compound & symmetry & system & method & remark & result & observed \\
\hline
ZrSe2 & #141 & - & GFN1-xTB (tight binding) & - & Hill shear modulus 25.93 GPa; Hill-averaged Young's modulus 65.60 GPa; total energy with respect to the P21/c structure 4.80 meV atom⁻¹; Hill-averaged Poisson ratio 0.265; aggregate compressional wave velocity VP 3.905 km/s & - \\
ZrGeO4 & #115 & - & DFT-PBEsol & - & computed energy gap 0.85 eV & - \\
W2O3S3 & Cmm2 & -1% uniaxial strain along [010] & PBE+D3(BJ) & - & volume per atom 22.8 Å3/atom & - \\
SbB3N4 & Pmm2 & - & PET-OMat-S (machine-learned potential) & doubtful: it includes the strain energy of another functional's geometry & E_f -0.04 eV per atom & - \\
MnFePtNi9 & #156 & - & DFT-PBEsol & - & average DOS within approximately ±0.4 eV of the Fermi level 1.117 states/eV per atom; spin polarisation near the Fermi level -45.84 %; max. atomic spin moment ms 3.315 μ_B & - \\
Sn3SiO8 & #47 & +2% biaxial strain in the (010) plane & DFT-PBE & - & conduction-band effective mass 0.17 m0 & - \\
α-quartz SiO2 & #154 & -3.6% uniaxial strain along [0001], other dimensions held & HSE06@PBE & - & computed energy gap 7.60 eV & unstrained SiO2 (quartz, P3121): band gap 9.0 eV (approximate) \\
LiInTi2O6 & #146 & - & DFT-PBEsol & - & a-axis lattice constant 5.108 angstrom; c-axis length 14.28 angstrom; mass density 4.840 g/cm^3; mean distance to the closest neighbouring atom 1.910 angstrom & - \\
TaMo3Te8 & #187 & - & DFT (LDA) & - & E_f -0.23 eV per atom & - \\
W2TiGeSi5 & I4mm & +1% biaxial strain in the (001) plane & DFT-PBEsol & - & average DOS within approximately ±0.2 eV of the Fermi level 0.243 states/eV per atom; E_strain 3.683 meV atom⁻¹; mean in-plane stress (negative in compression) 4.208 GPa & - \\
In4P3As & #8 & +0.5% biaxial strain in the (001) plane & DFT-r2SCAN & - & longest center-to-vertex distance in the In coordination polyhedron 2.636 angstrom; out-of-plane strain normal to (001) -0.425 % & - \\
WO3 & #204 & - & DFT-PBE & doubtful & conduction-band effective mass 0.24 m0 & WO3 (P21/c): electron mass 0.9 m_e (298 K, approximate value) \\
BaPbTi2O6 & #99 & - & PBEsol+U & doubtful & conduction-band effective mass 0.85 m0 & - \\
BaTeSe & #69 & - & PET-OMat-S (machine-learned potential) & - & volume per atom 36.5 Å3/atom & - \\
Cs4Fe2S5 & #8 & - & DFT-r2SCAN & not the ground state; doubtful: it includes the strain energy of another functional's geometry & E_f -0.95 eV per atom & - \\
BaSrTiSnO6 & #129 & - & DFT-PBE & doubtful: the cells may differ in a second way, such as a distortion that only some of them made, so their differences needn't come from the stated change & volume per atom 13.5 Å3/atom & - \\